Simulation summary

mBEEF predicts that the (110) surface of Hf4CoAg (P4/mmm) (6.7 Å film) has a DOS near EF (about ±0.2 eV) of 1.050 states/eV per atom, a spin polarization P close to the Fermi level of 10.62 % and a maximum site-projected spin moment of 1.424 μB.

PBEsol predicts that Ba2CuZn (#38) has a cell volume per atom of 32.0 Å³/atom.

WC gives Al_{Si} in Ge11Si (#6) (1 of 4 replaced) a calculated E_LUMO − E_HOMO of 0.000 eV.

rVV10 predicts that Sc_{In} (site 2 of 2) in cadmium indium selenide (CdIn2Se4) (#42) (1 of 8 replaced) (remark: doubtful: it includes the strain energy of another functional's geometry) has a substitution energy E_sub of -2.10 eV.

rev-vdW-DF2 gives Sn_{Co} in CsCl-type CoGa (1 of 16 replaced) a DOS near EF (about ±0.4 eV) of 0.579 states/eV per atom, a spin polarization P close to the Fermi level of 9.80 %, a net μ_spin per cell of 5.834 μB and a maximum site-projected spin moment of 0.508 μB.

r2SCAN+SOC predicts that Ir2PdGa3(101) (#123) (5.6 Å thick) has a DOS near EF (about ±0.2 eV) of 0.445 states/eV per atom.

CAM-B3LYP gives In_{Sn} in Na2ZnSn2S6 (#43) (1 of 8 replaced) (remark: doubtful) a calculated largest energy gap near the Fermi level of 3.795 eV. Experiment gives undoped Na2ZnSn2S6 (orthorhombic, Fdd2) a band gap of 2.71 eV.

r2SCAN predicts that O_{i}⁰ in MgLaSn (#139) (supercell size: 30 atoms) has a displacement d_max of the most displaced host atom of 0.105 Å.

r2SCAN+rVV10 predicts that a two-dimensional structure of molybdenum ditelluride (MoTe2) (#187) (4-layer-thick film) has an ionization potential (IP) of 5.05 eV. Measurements on MoTe2 (P63/mmc) find an ionisation energy of 4.9 eV ((0001) face, photoemission).

MACE-MPA-0 (machine-learned potential) predicts that Ti12FeCo3 (#12) has a transverse sound velocity vt of the polycrystalline aggregate of 2.961 km s⁻¹ and a Debye temperature from elastic constants of 403.2 K.

r2SCAN+D3(BJ)+SOC predicts that K2Cu4Nb2TeSe7 (#8) (two widely spaced dopants) (remark: doubtful: it includes the strain energy of another functional's geometry) has a pair binding energy (negative = bound) of 0.004 eV.

HSE06 gives Cu21SiGe2 (#71) a formation energy from the elements of -0.03 eV atom⁻¹.

PBEsol gives NaAg3ZrSe4 (#215) a harmonic mean of the directional hole effective masses of 0.604 m_0, a GH of 10.26 GPa, a polycrystalline Young's modulus (Hill) of 28.13 GPa, an elastic constant C11 of 60.22 GPa, an elastic constant C12 of 24.03 GPa and an elastic constant C44 of 6.89 GPa.

HSE06 predicts that IrRh(001) (#59) (10.8 Å thick) (remark: doubtful: it includes the strain energy of another functional's geometry) has a surface energy of 2.63 J/m^2.

r2SCAN gives As_{S} (site 5 of 8) in Cd3ZnS4 (#156) (1 of 24 replaced) a net μ_spin per cell of 1 μB and a maximum site-projected spin moment of 0.339 μB.

MS0 predicts that Ta7MoSi4 (#74) (two widely spaced dopants) (remark: doubtful: it includes the strain energy of another functional's geometry) has a pair binding energy (negative = bound) of -0.019 eV.